We ran DD-RSH-CAM on Fe at an interstitial site in cristobalite-like GeSe2 (space group I-42d) (remark: this charge state isn't settled) and found that its nearest-neighbour distance d_NN of Fe (neighbour: Se), charge +2 is 2.55 Å, its nearest-neighbour distance d_NN of Fe (neighbour: Se), charge 0 is 2.48 Å, its nearest-neighbour distance d_NN of Fe (neighbour: Se), charge -2 is 2.45 Å and its nearest-neighbour distance d_NN of Fe (neighbour: Se), charge -4 is 2.45 Å.